DFT results

HSE06 run on Sb diffusion step along Si⁰–Si²⁺–O for entry 66 of Si(110)–SiO2 interface model A (Si–Si separation of 2.34 Å, Si–O–Si angle of 151 degrees) finished: formation energy E_f relative to the atom in bulk crystalline Si = 4.08 eV, hop reaction energy (E_FS − E_IS) = 1.04 eV, migration barrier = 1.07 eV
HSE06 run on N hopping along C(for Si⁴⁺)-O-Si⁴⁺ in amorphous SiO2, model A (across 2: Si-O-Si 123°) finished: formation energy E_f relative to the atom in bulk crystalline Si = 1.47 eV